DFT results

Crystal; Space group; Method; Result
KNpO₃; Pnma; DFT (r2SCAN); "electron effective mass along [010] 2.2 m₀; electron effective mass me* along the a direction 3.4 m₀; electron effective mass along [001] 3.7 m₀"
Ca₅MgTe₆; C2/m; r2SCAN+rVV10; "me* (7° from [101̄]) 0.37 m₀; me* (7° from [101]) 0.38 m₀; electron effective mass along [010] 0.39 m₀"
RbPaF₆; Cmme; r2SCAN+rVV10; electron effective mass me* along the a direction 2.9 m₀
K₂Cu₂(SO₄)₃; P2₁2₁2₁; DFT (r2SCAN); electron effective mass me* along the a direction 12 m₀
Pb₄InSb₃O₁₃; R3m; DFT (r2SCAN); "me* in the ab plane 0.33 m₀; electron effective mass along [001] 0.29 m₀"
Cs₂CuMnBr₆; P4/nmm; r2SCAN+U+rVV10; "me* in the ab plane 0.57 m₀; electron effective mass along [001] 27 m₀"
Pu₂VCl₈; C2/m; r2SCAN+U+rVV10; electron effective mass along [010] 9.3 m₀
Ba₃InP₃; Pnma; r2SCAN+rVV10; "electron effective mass along [010] 0.19 m₀; electron effective mass me* along the a direction 0.92 m₀; electron effective mass along [001] 1.1 m₀"
Zr2Ni2GaSb; I-42d; DFT (r2SCAN); "me* in the ab plane 0.66 m₀; electron effective mass along [001] 0.76 m₀"
MgHgSe2; Cm; r2SCAN+rVV10; "me* along [101] 0.069 m₀; me* along [101̄] 0.18 m₀; electron effective mass along [010] 0.23 m₀"
C₁₃H₁₃FO₄; P2₁; r2SCAN+rVV10; "electron effective mass along [010] 2.0 m₀; electron effective mass me* at 2° from a 6.2 m₀"
K₈(H₆TeO₆)(P₈O₂₄)·2H₂O; P1̄; DFT (r2SCAN); "electron effective mass me* at 2° from a 1.9 m₀; effective mass of electrons (14° from the normal to the a–c plane) 4.0 m₀; electron effective mass in a direction tilted 8 degrees from the perpendicular to the ab plane 5.8 m₀"
CePmO₂Te; I4mm; DFT (r2SCAN); "me* in the ab plane 1.6 m₀; electron effective mass along [001] 7.7 m₀"
LaNdS2F2; P4mm; DFT (r2SCAN); "me* in the ab plane 0.35 m₀; electron effective mass along [001] 0.99 m₀"
Fr3Pt2O4; Cmcm; DFT (r2SCAN); "electron effective mass along [001] 3.4 m₀; electron effective mass me* along the a direction 12 m₀"
Ag₃VSe₃S; R3m; r2SCAN+rVV10; "me* in the ab plane 5.4 m₀; electron effective mass along [001] 5.0 m₀"
Ba2Ta2O7; Cmcm; DFT (r2SCAN); "electron effective mass me* along the a direction 0.53 m₀; electron effective mass along [001] 3.6 m₀; electron effective mass along [010] 6.3 m₀"
Ca₂VO₃(AsO₄); Cm; DFT (r2SCAN); "electron effective mass in a direction tilted 20 degrees from the perpendicular to the ab plane 6.2 m₀; electron effective mass along [010] 12 m₀; electron effective mass me* at 20° from a 19 m₀"
CsLiPuBr6; P-31c; r2SCAN+rVV10; me* in the ab plane 17 m₀
C₁₆H₁₃ClO₃S; P1̄; r2SCAN+rVV10; "electron effective mass along [001] 4.0 m₀; CB effective mass me* at 7° from the a* direction 36 m₀"
Sr₃ZnRu₂O₉; P2₁/c; DFT (r2SCAN); "electron effective mass along [010] 3.7 m₀; effective electron mass at 3° to the c direction 6.0 m₀; CB effective mass me* at 3° from the a* direction 14 m₀"
Cs2Mo5O16; C2/c; DFT (r2SCAN); "effective electron mass at 2° to the c direction 5.2 m₀; electron effective mass along [010] 8.1 m₀"
LiSb(BO₃)₂; P2₁/c; DFT (r2SCAN); "CB effective mass me* at 6° from the a* direction 0.90 m₀; electron effective mass along [010] 1.2 m₀; effective electron mass at 6° to the c direction 2.7 m₀"
arsenic(II) sulfide; C2/c; r2SCAN+rVV10; "effective electron mass at 20° to the c direction 0.88 m₀; electron effective mass along [010] 0.98 m₀; me* (14° from [101]) 2.5 m₀"
K₃Tb₃HfS₈; R3̄m; r2SCAN+rVV10; "me* in the ab plane 0.49 m₀; electron effective mass along [001] 1.5 m₀"
BaMnGaF₇; C2/c; r2SCAN+U; "electron effective mass along [010] 0.53 m₀; electron effective mass in a direction tilted 12 degrees from the perpendicular to the ab plane 0.54 m₀; electron effective mass me* at 12° from a 0.57 m₀"
ZnSnGe₂Cl₈; P1̄; r2SCAN+rVV10; "me* (9° from [110]) 0.40 m₀; me* (16° from [11̄1]) 1.8 m₀; me* (15° from [11̄1̄]) 3.0 m₀"
Mg3ZnBr8; R-3m; r2SCAN+rVV10; "me* in the ab plane 0.38 m₀; electron effective mass along [001] 0.54 m₀"
Rb₈O₃F₂; C2/m; r2SCAN+rVV10; "electron effective mass along [010] 0.43 m₀; me* (24° from [101̄]) 0.45 m₀; me* (15° from [101]) 0.46 m₀"
SrBeGeO4; I-4; DFT (r2SCAN); "me* in the ab plane 0.48 m₀; electron effective mass along [001] 0.44 m₀"
Na₂Ag₂ThS₄; C2/m; DFT (r2SCAN); "electron effective mass along [010] 0.33 m₀; electron effective mass me* along the a direction 0.35 m₀; conduction-band effective mass normal to the (001) plane 0.56 m₀"
Ba2LaGaS5; Cmc21; r2SCAN+rVV10; "electron effective mass me* along the a direction 0.19 m₀; electron effective mass along [001] 0.57 m₀; electron effective mass along [010] 1.3 m₀"